Relaxed structures from a DFT study of these cases, among others:
- the reaction 1/2 I2(g) → I(surface) on initially bare Ge(100), with buckled dimers (p(2×2)), after adsorbing 1.6 I per nm²
- the reaction I(g) → I(surface) on initially bare Ge(100), with buckled dimers (p(2×2)), after adsorbing 1.6 I per nm²
- the reaction HI(g) → I(surface) + 1/2 H2(g) on initially bare Ge(100), with buckled dimers (p(2×2)), after adsorbing 1.6 I per nm²
- the removal of one surface atom as GeI(g) on initially bare Ge(100), with buckled dimers (p(2×2)), after adsorbing 1.6 I per nm²
- the removal of one surface atom as GeI2(g) on initially bare Ge(100), with buckled dimers (p(2×2)), after adsorbing 1.6 I per nm²
- the removal of one surface atom as Ge(g) on bare Ge(100), with buckled dimers (p(2×2))
- the reaction 1/2 I2(g) → I(surface) on initially bare Ge(100), with buckled dimers (p(2×2)), after adsorbing 3.1 I per nm²
- the reaction I(g) → I(surface) on initially bare Ge(100), with buckled dimers (p(2×2)), after adsorbing 3.1 I per nm²

They can include metastable forms and reference structures, such as a clean host or a free molecule. Learned potentials proposed many of the starting structures, and made any amorphous part.

The surface at one coverage (Ge56H16I2), relaxed in r2SCAN+rVV10 with the first 32 atoms held:
74
Lattice="11.3135 0 0 0 11.3135 0 0 0 29" pbc="T T F"
H 3.683 0.842 2.007
H 9.322 0.855 2
H 4.815 1.974 2.007
H 10.459 1.992 2
H 0.855 3.665 2
H 6.498 3.683 2.007
H 1.992 4.802 2
H 7.63 4.815 2.007
H 3.665 6.511 2
H 9.34 6.498 2.007
H 4.802 7.649 2
H 10.472 7.63 2.007
H 0.842 9.34 2.007
H 6.511 9.322 2
H 1.974 10.472 2.007
H 7.649 10.459 2
Ge 2.828 0 2.938
Ge 8.485 0 2.938
Ge 0 2.828 2.938
Ge 5.657 2.828 2.938
Ge 2.828 5.657 2.938
Ge 8.485 5.657 2.938
Ge 0 8.485 2.938
Ge 5.657 8.485 2.938
Ge 1.414 1.414 4.353
Ge 7.071 1.414 4.353
Ge 4.243 4.243 4.353
Ge 9.899 4.243 4.353
Ge 1.414 7.071 4.353
Ge 7.071 7.071 4.353
Ge 4.243 9.899 4.353
Ge 9.899 9.899 4.353
Ge 11.28 0.033 5.759
Ge 2.816 2.845 5.757
Ge 8.492 2.822 5.767
Ge 0.035 5.622 5.758
Ge 5.617 5.697 5.766
Ge 2.849 8.465 5.76
Ge 8.468 8.498 5.757
Ge 5.692 11.278 5.758
Ge 4.258 1.404 7.078
Ge 7.048 4.266 7.102
Ge 9.909 7.056 7.078
Ge 1.405 9.908 7.075
Ge 9.886 1.427 7.255
Ge 1.438 4.235 7.255
Ge 4.229 7.085 7.277
Ge 7.078 9.876 7.255
Ge 0.023 8.454 8.443
Ge 2.86 11.29 8.443
Ge 5.655 2.82 8.489
Ge 8.495 5.659 8.489
Ge 8.465 0.012 8.702
Ge 11.302 2.848 8.701
Ge 2.819 5.656 8.737
Ge 5.658 8.494 8.737
Ge 1.48 1.351 9.985
Ge 1.246 7.055 10.045
Ge 9.963 9.834 9.986
Ge 4.258 10.067 10.045
Ge 6.921 1.376 10.084
Ge 4.4 4.285 10.083
Ge 9.937 4.392 10.083
Ge 7.029 6.914 10.083
Ge 3.612 2.125 10.887
Ge 7.794 3.519 10.863
Ge 9.189 7.701 10.887
Ge 2.377 8.936 11.165
Ge 0.585 10.73 11.211
Ge 5.246 0.382 11.705
Ge 6.099 5.215 11.7
Ge 10.931 6.066 11.704
I 11.176 0.14 13.545
I 2.993 8.319 13.559

A gas (GeI, net moment 1 μB), relaxed in r2SCAN+rVV10:
2
GeI
Ge 0 0.008 -1.261
I 0 -0.008 1.261

The surface at one coverage (Ge56H16I4), relaxed in r2SCAN+rVV10 with the first 32 atoms held:
76
Lattice="11.3135 0 0 0 11.3135 0 0 0 29" pbc="T T F"
H 3.683 0.842 2.007
H 9.322 0.855 2
H 4.815 1.974 2.007
H 10.459 1.992 2
H 0.855 3.665 2
H 6.498 3.683 2.007
H 1.992 4.802 2
H 7.63 4.815 2.007
H 3.665 6.511 2
H 9.34 6.498 2.007
H 4.802 7.649 2
H 10.472 7.63 2.007
H 0.842 9.34 2.007
H 6.511 9.322 2
H 1.974 10.472 2.007
H 7.649 10.459 2
Ge 2.828 0 2.938
Ge 8.485 0 2.938
Ge 0 2.828 2.938
Ge 5.657 2.828 2.938
Ge 2.828 5.657 2.938
Ge 8.485 5.657 2.938
Ge 0 8.485 2.938
Ge 5.657 8.485 2.938
Ge 1.414 1.414 4.353
Ge 7.071 1.414 4.353
Ge 4.243 4.243 4.353
Ge 9.899 4.243 4.353
Ge 1.414 7.071 4.353
Ge 7.071 7.071 4.353
Ge 4.243 9.899 4.353
Ge 9.899 9.899 4.353
Ge 8.461 8.507 5.748
Ge 11.301 0.015 5.771
Ge 8.525 2.784 5.76
Ge 2.792 2.869 5.757
Ge 0.014 5.638 5.759
Ge 5.64 5.668 5.77
Ge 2.854 8.454 5.763
Ge 5.675 11.31 5.754
Ge 4.229 1.433 7.084
Ge 7.102 4.23 7.086
Ge 9.9 7.092 7.086
Ge 1.417 9.877 7.104
Ge 7.073 9.912 7.219
Ge 9.924 1.418 7.279
Ge 1.393 4.244 7.255
Ge 4.226 7.046 7.263
Ge 2.818 0.027 8.455
Ge 5.668 2.84 8.485
Ge 8.536 5.616 8.459
Ge 0 8.47 8.488
Ge 2.767 5.675 8.732
Ge 5.662 8.498 8.652
Ge 8.504 11.274 8.695
Ge 0.009 2.842 8.755
Ge 1.567 1.402 10.046
Ge 7.033 1.425 10.033
Ge 7.188 7.074 9.953
Ge 9.949 9.789 10.038
Ge 4.163 9.919 9.997
Ge 4.11 4.06 10.058
Ge 9.975 4.452 10.086
Ge 1.182 7.027 10.075
Ge 6.183 5.052 10.792
Ge 4.881 0.728 10.938
Ge 8.009 3.385 11.142
Ge 2.251 8.945 11.191
Ge 0.537 10.814 11.213
Ge 9.106 7.846 11.314
Ge 3.164 2.412 11.728
Ge 10.92 6.044 11.811
I 7.914 8.752 13.402
I 3.042 8.33 13.528
I 0.039 0.196 13.6
I 8.04 3.212 13.685

The surface at one coverage (Ge56H16I4), relaxed in r2SCAN+rVV10 with the first 32 atoms held:
76
Lattice="11.3135 0 0 0 11.3135 0 0 0 29" pbc="T T F"
H 3.683 0.842 2.007
H 9.322 0.855 2
H 4.815 1.974 2.007
H 10.459 1.992 2
H 0.855 3.665 2
H 6.498 3.683 2.007
H 1.992 4.802 2
H 7.63 4.815 2.007
H 3.665 6.511 2
H 9.34 6.498 2.007
H 4.802 7.649 2
H 10.472 7.63 2.007
H 0.842 9.34 2.007
H 6.511 9.322 2
H 1.974 10.472 2.007
H 7.649 10.459 2
Ge 2.828 0 2.938
Ge 8.485 0 2.938
Ge 0 2.828 2.938
Ge 5.657 2.828 2.938
Ge 2.828 5.657 2.938
Ge 8.485 5.657 2.938
Ge 0 8.485 2.938
Ge 5.657 8.485 2.938
Ge 1.414 1.414 4.353
Ge 7.071 1.414 4.353
Ge 4.243 4.243 4.353
Ge 9.899 4.243 4.353
Ge 1.414 7.071 4.353
Ge 7.071 7.071 4.353
Ge 4.243 9.899 4.353
Ge 9.899 9.899 4.353
Ge 11.299 0.007 5.761
Ge 8.509 2.798 5.762
Ge 2.804 2.859 5.762
Ge 0.015 5.65 5.761
Ge 5.638 5.672 5.762
Ge 2.865 8.444 5.763
Ge 8.448 8.526 5.763
Ge 5.676 11.298 5.762
Ge 4.242 1.426 7.092
Ge 7.072 4.232 7.092
Ge 9.89 7.094 7.087
Ge 1.423 9.877 7.087
Ge 9.898 1.394 7.25
Ge 1.415 4.263 7.25
Ge 4.263 7.063 7.272
Ge 7.05 9.907 7.272
Ge 8.465 5.688 8.445
Ge 2.849 11.282 8.445
Ge 5.657 2.829 8.483
Ge 0 8.486 8.507
Ge 0 2.828 8.676
Ge 2.814 5.671 8.732
Ge 5.657 8.485 8.748
Ge 8.499 11.299 8.731
Ge 1.471 1.338 9.985
Ge 7.011 1.478 10.031
Ge 4.302 4.179 10.031
Ge 9.843 4.319 9.986
Ge 7.244 7.087 10.042
Ge 4.069 9.883 10.042
Ge 1.464 7.238 10.113
Ge 9.848 9.733 10.113
Ge 10.616 6.44 10.909
Ge 0.697 10.529 10.908
Ge 5.129 0.445 11.23
Ge 6.185 5.211 11.23
Ge 3.359 2.261 11.259
Ge 7.955 3.395 11.259
Ge 8.851 8.062 11.73
Ge 2.462 8.907 11.73
I 2.521 2.809 13.591
I 8.791 2.847 13.592
I 5.603 5.949 13.587
I 5.714 11.021 13.586

The surface at one coverage (Ge56H16I6), relaxed in r2SCAN+rVV10 with the first 32 atoms held:
78
Lattice="11.3135 0 0 0 11.3135 0 0 0 29" pbc="T T F"
H 3.683 0.842 2.007
H 9.322 0.855 2
H 4.815 1.974 2.007
H 10.459 1.992 2
H 0.855 3.665 2
H 6.498 3.683 2.007
H 1.992 4.802 2
H 7.63 4.815 2.007
H 3.665 6.511 2
H 9.34 6.498 2.007
H 4.802 7.649 2
H 10.472 7.63 2.007
H 0.842 9.34 2.007
H 6.511 9.322 2
H 1.974 10.472 2.007
H 7.649 10.459 2
Ge 2.828 0 2.938
Ge 8.485 0 2.938
Ge 0 2.828 2.938
Ge 5.657 2.828 2.938
Ge 2.828 5.657 2.938
Ge 8.485 5.657 2.938
Ge 0 8.485 2.938
Ge 5.657 8.485 2.938
Ge 1.414 1.414 4.353
Ge 7.071 1.414 4.353
Ge 4.243 4.243 4.353
Ge 9.899 4.243 4.353
Ge 1.414 7.071 4.353
Ge 7.071 7.071 4.353
Ge 4.243 9.899 4.353
Ge 9.899 9.899 4.353
Ge 2.803 2.853 5.748
Ge 11.288 0.023 5.764
Ge 8.504 2.808 5.762
Ge 0.01 5.646 5.762
Ge 5.633 5.682 5.764
Ge 2.848 8.466 5.762
Ge 8.469 8.501 5.765
Ge 5.69 11.281 5.752
Ge 4.246 1.412 7.051
Ge 7.069 4.246 7.094
Ge 9.899 7.072 7.121
Ge 1.411 9.902 7.094
Ge 1.409 4.248 7.233
Ge 9.886 1.408 7.26
Ge 4.248 7.085 7.26
Ge 7.082 9.888 7.256
Ge 5.667 2.785 8.439
Ge 2.872 11.304 8.438
Ge 8.477 5.645 8.49
Ge 0.012 8.493 8.49
Ge 8.459 0.012 8.729
Ge 11.312 2.842 8.69
Ge 2.815 5.659 8.69
Ge 5.645 8.512 8.729
Ge 1.481 1.351 9.978
Ge 6.877 1.385 10.047
Ge 4.306 4.176 9.979
Ge 9.827 4.29 10.04
Ge 7.122 7.005 10.028
Ge 1.367 7.143 10.04
Ge 9.965 9.848 10.028
Ge 4.272 10.093 10.047
Ge 3.615 2.042 10.931
Ge 7.933 3.26 11.227
Ge 6.19 5.08 11.246
Ge 2.397 9.037 11.227
Ge 0.576 10.78 11.246
Ge 10.8 6.17 11.29
Ge 9.003 7.968 11.279
Ge 5.307 0.349 11.746
I 0.245 0.298 13.608
I 8.27 2.583 13.637
I 5.361 5.413 13.608
I 0.188 5.468 13.613
I 3.073 8.701 13.637
I 8.284 8.689 13.592

The surface at one coverage (Ge56H16I8), relaxed in r2SCAN+rVV10 with the first 32 atoms held:
80
Lattice="11.3135 0 0 0 11.3135 0 0 0 29" pbc="T T F"
H 3.683 0.842 2.007
H 9.322 0.855 2
H 4.815 1.974 2.007
H 10.459 1.992 2
H 0.855 3.665 2
H 6.498 3.683 2.007
H 1.992 4.802 2
H 7.63 4.815 2.007
H 3.665 6.511 2
H 9.34 6.498 2.007
H 4.802 7.649 2
H 10.472 7.63 2.007
H 0.842 9.34 2.007
H 6.511 9.322 2
H 1.974 10.472 2.007
H 7.649 10.459 2
Ge 2.828 0 2.938
Ge 8.485 0 2.938
Ge 0 2.828 2.938
Ge 5.657 2.828 2.938
Ge 2.828 5.657 2.938
Ge 8.485 5.657 2.938
Ge 0 8.485 2.938
Ge 5.657 8.485 2.938
Ge 1.414 1.414 4.353
Ge 7.071 1.414 4.353
Ge 4.243 4.243 4.353
Ge 9.899 4.243 4.353
Ge 1.414 7.071 4.353
Ge 7.071 7.071 4.353
Ge 4.243 9.899 4.353
Ge 9.899 9.899 4.353
Ge 11.296 0.018 5.752
Ge 8.508 2.806 5.77
Ge 2.806 2.851 5.77
Ge 0.018 5.639 5.752
Ge 5.639 5.674 5.752
Ge 2.851 8.463 5.77
Ge 8.463 8.508 5.77
Ge 5.675 11.296 5.752
Ge 4.249 1.407 7.094
Ge 7.064 4.249 7.094
Ge 9.906 7.064 7.094
Ge 1.408 9.906 7.094
Ge 9.912 1.401 7.25
Ge 1.401 4.255 7.25
Ge 4.256 7.058 7.25
Ge 7.058 9.912 7.25
Ge 2.828 0 8.467
Ge 5.657 2.828 8.467
Ge 8.485 5.657 8.467
Ge 0 8.485 8.467
Ge 8.485 0 8.708
Ge 0 2.828 8.708
Ge 2.828 5.657 8.708
Ge 5.657 8.485 8.708
Ge 1.504 1.37 10.014
Ge 7.027 1.504 10.014
Ge 4.286 4.152 10.013
Ge 9.809 4.286 10.014
Ge 7.161 7.027 10.014
Ge 1.37 7.161 10.014
Ge 9.943 9.809 10.014
Ge 4.152 9.943 10.014
Ge 5.183 0.473 11.21
Ge 6.13 5.183 11.21
Ge 10.84 6.13 11.21
Ge 0.473 10.84 11.21
Ge 3.405 2.252 11.332
Ge 7.908 3.404 11.332
Ge 9.061 7.909 11.332
Ge 2.252 9.061 11.332
I 10.905 0.408 13.396
I 0.406 5.25 13.397
I 5.248 6.065 13.395
I 6.063 10.906 13.397
I 3.148 2.512 13.83
I 8.166 3.146 13.83
I 8.805 8.169 13.83
I 2.51 8.803 13.83

The surface at one coverage (Ge56H16I10), relaxed in r2SCAN+rVV10 with the first 32 atoms held:
82
Lattice="11.3135 0 0 0 11.3135 0 0 0 29" pbc="T T F"
H 3.683 0.842 2.007
H 9.322 0.855 2
H 4.815 1.974 2.007
H 10.459 1.992 2
H 0.855 3.665 2
H 6.498 3.683 2.007
H 1.992 4.802 2
H 7.63 4.815 2.007
H 3.665 6.511 2
H 9.34 6.498 2.007
H 4.802 7.649 2
H 10.472 7.63 2.007
H 0.842 9.34 2.007
H 6.511 9.322 2
H 1.974 10.472 2.007
H 7.649 10.459 2
Ge 2.828 0 2.938
Ge 8.485 0 2.938
Ge 0 2.828 2.938
Ge 5.657 2.828 2.938
Ge 2.828 5.657 2.938
Ge 8.485 5.657 2.938
Ge 0 8.485 2.938
Ge 5.657 8.485 2.938
Ge 1.414 1.414 4.353
Ge 7.071 1.414 4.353
Ge 4.243 4.243 4.353
Ge 9.899 4.243 4.353
Ge 1.414 7.071 4.353
Ge 7.071 7.071 4.353
Ge 4.243 9.899 4.353
Ge 9.899 9.899 4.353
Ge 11.298 0.005 5.745
Ge 2.828 2.84 5.774
Ge 8.51 2.812 5.752
Ge 0.017 5.641 5.768
Ge 5.66 5.67 5.75
Ge 2.834 8.466 5.75
Ge 8.463 8.491 5.773
Ge 5.661 11.312 5.768
Ge 7.09 4.247 7.116
Ge 9.894 7.057 7.142
Ge 1.4 9.891 7.108
Ge 4.257 1.427 7.164
Ge 9.907 1.404 7.205
Ge 1.427 4.251 7.234
Ge 4.248 7.066 7.193
Ge 7.051 9.893 7.226
Ge 5.711 2.859 8.538
Ge 11.3 8.475 8.525
Ge 2.81 11.286 8.493
Ge 8.414 0.058 8.64
Ge 0.023 2.807 8.646
Ge 8.523 5.613 8.558
Ge 2.855 5.678 8.665
Ge 5.55 8.55 8.661
Ge 6.949 6.934 9.875
Ge 10.043 10.049 9.939
Ge 1.454 1.327 10.015
Ge 9.708 4.018 10.029
Ge 4.307 4.2 10.031
Ge 1.617 7.369 9.968
Ge 7.098 1.559 10.089
Ge 4.022 9.892 10.091
Ge 5.18 0.46 11.219
Ge 3.356 2.284 11.25
I 0.094 5.649 11.421
I 8.434 8.489 11.448
Ge 0.597 10.779 11.418
Ge 5.895 5.399 11.496
Ge 8.883 2.329 11.717
Ge 2.41 8.909 11.818
Ge 7.433 4.003 12.885
I 4.629 6.877 13.139
I 2.321 3.038 13.434
I 6.008 10.913 13.464
Ge 0.086 11.202 13.869
I 8.832 5.726 14.183
I 10.008 9.2 14.654
I 5.971 3.228 14.808
I 10.239 1.849 15.04
I 2.289 10.762 15.088

A gas (GeI3, net moment 1 μB), relaxed in r2SCAN+rVV10:
4
GeI3
Ge 0.005 -0.003 -0.61
I 2.407 -0.039 0.221
I -1.174 2.105 0.18
I -1.238 -2.063 0.209

The surface at one coverage (Ge56H16I12), relaxed in r2SCAN+rVV10 with the first 32 atoms held:
84
Lattice="11.3135 0 0 0 11.3135 0 0 0 29" pbc="T T F"
H 3.683 0.842 2.007
H 9.322 0.855 2
H 4.815 1.974 2.007
H 10.459 1.992 2
H 0.855 3.665 2
H 6.498 3.683 2.007
H 1.992 4.802 2
H 7.63 4.815 2.007
H 3.665 6.511 2
H 9.34 6.498 2.007
H 4.802 7.649 2
H 10.472 7.63 2.007
H 0.842 9.34 2.007
H 6.511 9.322 2
H 1.974 10.472 2.007
H 7.649 10.459 2
Ge 2.828 0 2.938
Ge 8.485 0 2.938
Ge 0 2.828 2.938
Ge 5.657 2.828 2.938
Ge 2.828 5.657 2.938
Ge 8.485 5.657 2.938
Ge 0 8.485 2.938
Ge 5.657 8.485 2.938
Ge 1.414 1.414 4.353
Ge 7.071 1.414 4.353
Ge 4.243 4.243 4.353
Ge 9.899 4.243 4.353
Ge 1.414 7.071 4.353
Ge 7.071 7.071 4.353
Ge 4.243 9.899 4.353
Ge 9.899 9.899 4.353
Ge 2.863 2.809 5.72
Ge 0.057 5.633 5.715
Ge 8.469 8.547 5.733
Ge 5.644 0.03 5.752
Ge 8.52 2.768 5.796
Ge 5.603 5.688 5.772
Ge 2.79 8.48 5.809
Ge 11.3 11.273 5.802
Ge 9.964 7.118 6.992
Ge 1.503 4.221 7.118
Ge 7.041 4.229 7.072
Ge 4.233 1.429 7.183
Ge 7.077 9.99 7.176
Ge 9.922 1.316 7.312
Ge 4.16 7.068 7.277
Ge 1.313 9.813 7.285
Ge 8.506 5.724 8.264
Ge 2.738 0.024 8.543
Ge 0.067 2.875 8.54
Ge 5.655 8.557 8.532
Ge 5.694 2.876 8.569
Ge 2.795 5.565 8.751
Ge 11.179 8.323 8.756
Ge 8.447 11.275 8.846
Ge 10.091 4.575 9.704
Ge 7.373 7.324 9.723
Ge 0.683 6.243 9.932
Ge 4.376 10.173 9.866
Ge 1.659 1.681 10.01
Ge 9.175 9.103 10.009
Ge 7.218 1.722 10.136
Ge 4.471 4.325 10.164
Ge 6.543 5.465 11.147
Ge 5.343 0.631 11.319
Ge 8.396 3.704 11.295
I 2.989 8.649 11.377
I 11.205 0.671 11.617
Ge 3.497 2.462 11.557
I 1.166 5.755 12.456
I 9.769 8.675 12.478
I 6.3 10.234 12.958
I 6.033 6.284 13.521
Ge 8.953 3.846 13.697
Ge 2.379 2.447 13.837
I 2.87 0.032 14.464
I 7.21 2.193 14.493
Ge 11.207 2.891 14.46
Ge 8.963 6.099 15.018
I 3.711 3.813 15.51
I 10.745 1.028 16.122
I 0.135 5.039 16.079
I 7.527 5.363 17.054

The surface at one coverage (Ge56H16I16), relaxed in r2SCAN+rVV10 with the first 32 atoms held:
88
Lattice="11.3135 0 0 0 11.3135 0 0 0 29" pbc="T T F"
H 3.683 0.842 2.007
H 9.322 0.855 2
H 4.815 1.974 2.007
H 10.459 1.992 2
H 0.855 3.665 2
H 6.498 3.683 2.007
H 1.992 4.802 2
H 7.63 4.815 2.007
H 3.665 6.511 2
H 9.34 6.498 2.007
H 4.802 7.649 2
H 10.472 7.63 2.007
H 0.842 9.34 2.007
H 6.511 9.322 2
H 1.974 10.472 2.007
H 7.649 10.459 2
Ge 2.828 0 2.938
Ge 8.485 0 2.938
Ge 0 2.828 2.938
Ge 5.657 2.828 2.938
Ge 2.828 5.657 2.938
Ge 8.485 5.657 2.938
Ge 0 8.485 2.938
Ge 5.657 8.485 2.938
Ge 1.414 1.414 4.353
Ge 7.071 1.414 4.353
Ge 4.243 4.243 4.353
Ge 9.899 4.243 4.353
Ge 1.414 7.071 4.353
Ge 7.071 7.071 4.353
Ge 4.243 9.899 4.353
Ge 9.899 9.899 4.353
Ge 5.647 0.005 5.747
Ge 2.819 2.841 5.705
Ge 8.485 8.489 5.696
Ge 11.31 0.008 5.817
Ge 8.502 2.816 5.772
Ge 5.66 5.646 5.812
Ge 11.309 5.663 5.756
Ge 2.816 8.494 5.777
Ge 4.213 1.453 7.111
Ge 1.451 4.23 7.129
Ge 9.893 7.136 7.112
Ge 7.088 9.877 7.098
Ge 7.133 4.224 7.222
Ge 4.171 7.034 7.209
Ge 1.391 9.873 7.242
Ge 9.883 1.438 7.265
Ge 5.673 8.448 8.508
Ge 2.834 0.051 8.582
Ge 5.691 2.752 8.58
Ge 0.004 2.943 8.625
Ge 8.593 5.675 8.578
Ge 0.084 8.326 8.639
Ge 8.492 11.21 8.613
Ge 2.674 5.702 8.658
Ge 6.551 0.804 9.847
Ge 4.728 10.339 9.766
Ge 4.118 4.082 9.87
Ge 10.583 4.964 9.86
Ge 7.285 7.262 9.902
Ge 1.55 1.617 10.007
Ge 9.724 9.571 9.967
Ge 1.107 6.755 10.337
I 11.207 0.042 11.444
I 5.669 5.662 11.438
Ge 7.874 8.976 11.592
Ge 3.085 2.722 11.69
I 9.535 4.101 12.075
I 3.856 9.62 12.102
I 6.933 1.354 12.339
I 1.964 4.709 12.921
Ge 8.713 7.449 13.473
I 11.252 8.082 13.527
Ge 4.033 1.265 13.689
I 1.425 1.275 14.723
Ge 8.273 5.16 14.839
Ge 9.842 11.036 15.023
Ge 4.734 6.076 15.081
I 7.648 9.319 15.206
I 4.803 3.296 15.404
Ge 2.206 9.858 15.573
I 8.56 1.644 16.242
I 10.479 5.291 16.155
I 2.718 6.77 16.625
I 6.659 6.119 17.025
I 4.128 10.748 17.109
I 11.276 9.945 17.213

The surface at one coverage (Ge56H16I16), relaxed in r2SCAN+rVV10 with the first 32 atoms held:
88
Lattice="11.3135 0 0 0 11.3135 0 0 0 29" pbc="T T F"
H 3.683 0.842 2.007
H 9.322 0.855 2
H 4.815 1.974 2.007
H 10.459 1.992 2
H 0.855 3.665 2
H 6.498 3.683 2.007
H 1.992 4.802 2
H 7.63 4.815 2.007
H 3.665 6.511 2
H 9.34 6.498 2.007
H 4.802 7.649 2
H 10.472 7.63 2.007
H 0.842 9.34 2.007
H 6.511 9.322 2
H 1.974 10.472 2.007
H 7.649 10.459 2
Ge 2.828 0 2.938
Ge 8.485 0 2.938
Ge 0 2.828 2.938
Ge 5.657 2.828 2.938
Ge 2.828 5.657 2.938
Ge 8.485 5.657 2.938
Ge 0 8.485 2.938
Ge 5.657 8.485 2.938
Ge 1.414 1.414 4.353
Ge 7.071 1.414 4.353
Ge 4.243 4.243 4.353
Ge 9.899 4.243 4.353
Ge 1.414 7.071 4.353
Ge 7.071 7.071 4.353
Ge 4.243 9.899 4.353
Ge 9.899 9.899 4.353
Ge 2.785 2.877 5.683
Ge 8.442 8.533 5.683
Ge 11.298 0.002 5.804
Ge 8.518 2.791 5.782
Ge 0.015 5.653 5.771
Ge 5.641 5.659 5.804
Ge 2.861 8.447 5.782
Ge 5.672 11.31 5.771
Ge 4.184 1.484 7.022
Ge 9.841 7.141 7.022
Ge 1.462 4.224 7.21
Ge 7.083 4.202 7.155
Ge 1.426 9.859 7.155
Ge 7.119 9.881 7.21
Ge 9.894 1.396 7.314
Ge 4.237 7.052 7.314
Ge 2.845 0.051 8.44
Ge 8.502 5.707 8.44
Ge 5.616 2.78 8.504
Ge 11.272 8.437 8.504
Ge 0.113 2.771 8.694
Ge 5.77 8.427 8.694
Ge 2.906 5.531 8.783
Ge 8.562 11.188 8.783
Ge 6.506 0.873 9.736
Ge 10.374 4.759 9.658
Ge 0.85 6.53 9.736
Ge 4.718 10.416 9.658
Ge 1.626 1.378 10.09
Ge 7.283 7.035 10.09
Ge 4.46 4.129 10.208
Ge 10.116 9.786 10.208
Ge 5.948 5.608 11.587
Ge 0.291 11.264 11.587
Ge 3.107 2.631 11.658
Ge 8.763 8.288 11.658
I 9.112 4.681 11.907
I 3.455 10.338 11.907
I 9.478 1.245 12.046
I 3.821 6.902 12.046
I 6.271 1.915 12.078
I 0.615 7.572 12.078
I 1.11 3.988 12.497
I 6.766 9.645 12.497
Ge 1.096 0.243 14.031
Ge 6.752 5.9 14.031
Ge 3.182 1.682 14.065
Ge 8.838 7.339 14.065
I 7.254 3.689 15.185
I 1.598 9.346 15.185
I 4.963 0.292 15.281
I 10.619 5.948 15.281
I 10.786 1.427 15.587
I 5.13 7.084 15.587
I 3.015 3.65 15.674
I 8.672 9.307 15.674
